Calculated properties

We ran r2SCAN+rVV10 on BaLaCuSeS₂ (No. 63) and found that its mean electron mass is 0.70 m_e.
We ran DFT (r2SCAN) on Nd2Fe2O3Se2 (I4/mmm) and found that its mean electron mass is 25.00 m_e.
We ran DFT (r2SCAN) on Na₂MgSn (No. 194) and found that its mean electron mass is 0.26 m_e.
We ran r2SCAN+rVV10 on Na₄AgBr₅ (No. 71) and found that its mean electron mass is 0.36 m_e.